{"formula": "α-cristobalite SiO2(101) with 4.9 NH2 per nm²", "case": "etch step (*O)3SiF + HF(g) + H2O(g) → (*O)2SiF2 + *OH + H2O(g) (HF breaking the Si-O back bond, with H2O as the proton's relay), 1.63 nm² cell", "xc": "transition-state theory on rev-vdW-DF2//r2SCAN+rVV10", "remark": "r2SCAN+rVV10 missed its lab check on barriers; a proton is already shared or passed in the adsorbed state; other bonds change too; the surface is metastable, as it has a lower form", "log10 of the rate constant of crossing the barrier in s⁻¹ (from the adsorbed state, 25 °C)": -9.9, "log10 of the rate constant of crossing the barrier in s⁻¹ (from the adsorbed state, 250 °C)": -0.4, "log10 of the rate constant of crossing the barrier in s⁻¹ (from the adsorbed state, 600 °C)": 4.7}
{"formula": "mono-Cl-terminated Si(100)-(2×1) (one Cl bonded to each dimer atom)", "case": "etch step (*O)2(*SiCl)SiCl + Cl(g) → (*O)2SiCl2 + *SiCl• (Cl• breaking the Si-Si dimer bond; O inserted in two of its back bonds), lateral cell area of 1.18 nm²", "xc": "transition-state theory on HSE06-D3(BJ)//r2SCAN+rVV10 with a ωB97M-V cluster correction", "remark": "r2SCAN+rVV10 missed its lab check on barriers; a lower path may exist; its electronic state is in doubt; semilocal DFT tends to lower or remove radicals' barriers", "log10 of the rate constant of crossing the barrier in s⁻¹ (from the adsorbed state, 25 °C)": 2.1, "log10 of the rate constant of crossing the barrier in s⁻¹ (from the adsorbed state, 250 °C)": 6.5}
{"formula": "Ge(100)-(2×1), with one H on each dimer atom", "case": "reaction Ge-H* + SiH3(NiPr2) → Ge-NiPr2* + SiH4 (ligand's swap with surface hydrogen), 1.28 nm² cell", "xc": "transition-state theory on rev-vdW-DF2//r2SCAN+rVV10", "remark": "not checked against measurements", "log10 of the rate constant of crossing the barrier in s⁻¹ (from the adsorbed state, 100 °C)": -9.8, "log10 of the rate constant of crossing the barrier in s⁻¹ (from the adsorbed state, 200 °C)": -5.2, "log10 of the rate constant of crossing the barrier in s⁻¹ (from the adsorbed state, 300 °C)": -2.2, "log10 of the rate constant of crossing the barrier in s⁻¹ (from the adsorbed state, 400 °C)": -0.1}
{"formula": "hydroxylated α-Al2O3(0001), with 15.3 bridging OH per nm²", "case": "reaction O-H* + O-Mg(OH)* → (O)2Mg* + H2O (condensation; following O-H* + MgCp2 → O-Mg(C5H5)* + CpH and then O-Mg(C5H5)* + H2O → O-Mg(OH)* + CpH; the grafted Mg is bonded to one O and two OH of the surface), periodic cell with a 1.37 nm² cross section", "xc": "transition-state theory on HSE06-D3(BJ)//r2SCAN+rVV10", "remark": "not checked against measurements; the products lie above the transition state", "log10 of the rate constant of crossing the barrier in s⁻¹ (100 °C)": 9.8, "log10 of the rate constant of crossing the barrier in s⁻¹ (200 °C)": 10.4, "log10 of the rate constant of crossing the barrier in s⁻¹ (300 °C)": 10.8, "log10 of the rate constant of crossing the barrier in s⁻¹ (400 °C)": 11.1}